DFT results

polar orthorhombic Hf0.5Zr0.5O2 (space group Pca2_1) with 6.25% of the cations replaced by In and 6.25% by Ta (σ = 0, Hf14Zr14In2Ta2O64 SQS (one configuration), homogeneous P reversal through P4_2/nmc) was studied in GGA-PBEsol (remark: the same calculation in r2SCAN+rVV10 missed its lab check; real films switch at far lower fields), where its E_c (intrinsic, max. path slope, forward) equals 13.8 MV/cm and its intrinsic coercive field from max. dE/dP along the path, backward switching equals 14.6 MV/cm.

Within GGA-PBEsol, polar orthorhombic ZrO2 (space group Pca2_1) with 3.12% of the cations replaced by Sc and 3.12% by Nb (σ = 0, Zr30ScNbO64 SQS (one configuration), homogeneous P reversal through P4_2/nmc) (remark: the same calculation in r2SCAN+rVV10 missed its lab check; real films switch at far lower fields) is found to have an E_c (intrinsic, max. path slope, forward) of 10.4 MV/cm and an intrinsic coercive field from max. dE/dP along the path, backward switching of 10.6 MV/cm.

Within r2SCAN+rVV10, Hf0.5Zr0.5O2:Y (Pca2₁, 6.25% cation-site substitution, 1.56% of O sites vacant for charge balance) (film orientation (001), biaxial strain -3%, one Hf15Zr15Y2O63 SQS, switching path: uniform, via tetragonal) (remark: this method missed its lab check; real films switch at far lower fields) is found to have an E_c (intrinsic, max. path slope, forward) of 10.7 MV/cm and an intrinsic coercive field from max. dE/dP along the path, backward switching of 8.4 MV/cm.

Within GGA-PBEsol, Hf0.5Zr0.5O2:Fe (Pca2₁, 18.8% cation-site substitution, 4.69% of O sites vacant for charge balance) (fully relaxed, one Hf13Zr13Fe6O61 SQS, uniform shift-across (SA) switching path through Pbcm, O passing through the cation planes) (remark: the same calculation in r2SCAN+rVV10 missed its lab check; an electronic state is unsure; real films switch at far lower fields) is found to have an E_c (intrinsic, max. path slope, forward) of 12.7 MV/cm and an intrinsic coercive field from max. dE/dP along the path, backward switching of 11.3 MV/cm.

Within LDA, Ce-substituted Pca2₁ Hf0.5Zr0.5O2, 6.25% of cation sites (film orientation (111), biaxial strain 0%, one Hf15Zr15Ce2O64 SQS, switching path: uniform, via tetragonal) (remark: the same calculation in r2SCAN+rVV10 missed its lab check; real films switch at far lower fields) is found to have an E_c (intrinsic, max. path slope, forward) of 11.4 MV/cm and an intrinsic coercive field from max. dE/dP along the path, backward switching of 11.6 MV/cm.

ZrO2:Sr (Pca2₁, 3.12% cation-site substitution, 1.56% of O sites vacant for charge balance) (Zr31SrO63 SQS (one configuration), (001) film strained biaxially by -2%, collective polarization reversal with role reversal of polar and spacer layers) was studied in r²SCAN (remark: the same calculation in r2SCAN+rVV10 missed its lab check; real films switch at far lower fields), where its E_c (intrinsic, max. path slope, forward) equals 9.1 MV/cm and its intrinsic coercive field from max. dE/dP along the path, backward switching equals 7.3 MV/cm.

polar orthorhombic (Pca21) HfO2 with Gd on 6.25% of the cation sites and compensating vacancies on 1.56% of the O sites (stress-free, one quasi-random Hf30Gd2O63 cell, uniform polarization reversal with oxygen crossing the cation planes, through Pbcm) was studied in GGA-PBEsol (remark: the same calculation in r2SCAN+rVV10 missed its lab check; real films switch at far lower fields), where its E_c (intrinsic, max. path slope, forward) equals 18.6 MV/cm and its intrinsic coercive field from max. dE/dP along the path, backward switching equals 18.4 MV/cm.

Hf0.5Zr0.5O2:Al (Pca2₁, 6.25% cation-site substitution, 1.56% of O sites vacant for charge balance) (biaxially strained (+1%) (111) film, single Hf15Zr15Al2O63 SQS, coherent polarization reversal, O-crossing path through Pbcm (cation planes traversed)) was studied in GGA-PBEsol (remark: the same calculation in r2SCAN+rVV10 missed its lab check; real films switch at far lower fields), where its E_c (intrinsic, max. path slope, forward) equals 16.6 MV/cm and its intrinsic coercive field from max. dE/dP along the path, backward switching equals 16.3 MV/cm.

wz-GaN:Li,Zr with 2.08% Li and 4.17% Zr as percentages of all cation sites (zero stress, single Ga45Zr2LiN48 SQS, homogeneous polarization switching via the nonpolar h-BN-like phase) was studied in GGA-PBEsol (remark: the same calculation in r2SCAN+rVV10 missed its lab check; real films switch at far lower fields), where its E_c (intrinsic, max. path slope, forward) equals 33.3 MV/cm and its intrinsic coercive field from max. dE/dP along the path, backward switching equals 33.1 MV/cm.

wurtzite Al0.67Sc0.33N carrying Be on the cation sublattice at 8.33% site occupancy and O on the anion sublattice at 8.33% site occupancy (zero stress, single Al28Sc16Be4N44O4 SQS, homogeneous polarization switching via the nonpolar h-BN-like phase) was studied in LDA (remark: the same calculation in r2SCAN+rVV10 missed its lab check; real films switch at far lower fields), where its E_c (intrinsic, max. path slope, forward) equals 7.1 MV/cm and its intrinsic coercive field from max. dE/dP along the path, backward switching equals 8.2 MV/cm.

polar orthorhombic ZrO2 (space group Pca2_1) with 12.5% of the cations replaced by Y and 12.5% by Nb (fully relaxed, one Zr24Y4Nb4O64 SQS, uniform shift-across (SA) switching path through Pbcm, O passing through the cation planes) was studied in r2SCAN+rVV10 (remark: this method missed its lab check; real films switch at far lower fields), where its E_c (intrinsic, max. path slope, forward) equals 13.1 MV/cm and its intrinsic coercive field from max. dE/dP along the path, backward switching equals 13.4 MV/cm.

polar orthorhombic (Pca21) ZrO2 with Al on 6.25% of the cation sites and compensating vacancies on 1.56% of the O sites ((111) film at +2% biaxial strain, one quasi-random Zr30Al2O63 cell, uniform polarization reversal with oxygen crossing the cation planes, through Pbcm) was studied in LDA (remark: the same calculation in r2SCAN+rVV10 missed its lab check; the polar phase is strongly distorted; real films switch at far lower fields), where its E_c (intrinsic, max. path slope, forward) equals 14.0 MV/cm and its intrinsic coercive field from max. dE/dP along the path, backward switching equals 15.9 MV/cm.